First-principles data

According to r2SCAN+rVV10 and r2SCAN, Mg2Cd3TeS4 [#119] has a ⟨ħω_LO⟩ of 36 meV.
At the r2SCAN+rVV10 level, Ba2BiFeS5 [#62] (absolute temperature 300 K) shows a phonon frequency below which 50% of the heat is carried of 29 1/cm and a phonon frequency below which 90% of the heat is carried of 73 1/cm.